Computed values

DFT-LDA run on tetragonal Fe3B2 (P4/mbm) (remark: doubtful: it includes the strain energy of another functional's geometry) finished: heat of formation = -0.4 eV per atom
DFT-LDA run on IrGe2 (C2/m) (remark: doubtful: it includes the strain energy of another functional's geometry) finished: heat of formation = -0.2 eV per atom
HSE06 hybrid DFT run on orthorhombic Ag4AlGa (Pmc21) finished: heat of formation = 0.0 eV per atom
HSE06 hybrid DFT run on orthorhombic IrNiAg2Al6 (Amm2) (remark: doubtful: it includes the strain energy of another functional's geometry) finished: heat of formation = -0.3 eV per atom
r2SCAN+D3(BJ) run on trigonal ZrTeSe (P-3m1) finished: heat of formation = -1.3 eV per atom
HSE06+D3(BJ) run on trigonal NbMo3Se6Te2 (P3m1) (remark: doubtful: it includes the strain energy of another functional's geometry) finished: heat of formation = -0.6 eV per atom
HSE06 hybrid DFT run on monoclinic Pt2TaS6 (C2/m) (remark: doubtful: it includes the strain energy of another functional's geometry) finished: heat of formation = -0.6 eV per atom
SevenNet-l3i5 (machine-learned potential) run on tetragonal Rb2AgHoF6 (I4/m) finished: heat of formation = -3.0 eV per atom